DFT results

the aqueous cleavage of the Si-O bond of SiF3-OAl(OH)2(H2O) (a cluster model of a silicate of Al) by F⁻ (3 further explicit waters, etchant at 1 mol/L, associative path) was studied in r2SCAN-D4/SMD//B3LYP-D4 (remark: this method missed its lab check; the metal has fewer neighbors than in many solids, so may react far more easily than its film; the metal may hold too few waters; forms with a further bridge, which can be much lower, were left out), where its free energy of activation ΔG_act (25 °C, max. rise from reactants or any prior minimum) equals 30.4 kJ/mol and its log10 of the Eyring rate constant per bond (s⁻¹) at 25 °C and 1 M etchant equals 7.5.

Within r2SCAN-D4/SMD//B3LYP-D4, OH⁻-mediated Ga–Sb bond scission in the GaSb model cluster GaCl2(H2O)-SbH2 in water (hydrolysis reaction, 3 additional explicit waters, etchant concentration 1 mol/L) (remark: this method missed its lab check; the metal has fewer neighbors than in many solids, so may react far more easily than its film; the metal may hold too few waters; ωB97M-V's barriers on metals are below measured ones) is found to have a free energy of activation ΔG_act (25 °C, max. rise from reactants or any prior minimum) of 94.2 kJ/mol and a log10 of the Eyring rate constant per bond (s⁻¹) at 25 °C and 1 M etchant of -3.7.